Computed values

Si solute atom at the [1-10]-axis Σ3 symmetric tilt CSL boundary on the (111) plane of bcc Mo, one solute atom per 0.69 nm² by DFT-r2SCAN (remark: only its sign was checked against measurements) -> solute-induced change in the work of separation per solute atom in the Rice-Wang model, lowest-energy site on either fracture surface (negative = embrittling) -0.23 eV, change in work of separation per unit area (solute at its most stable site on either fracture surface) -0.05 J m⁻²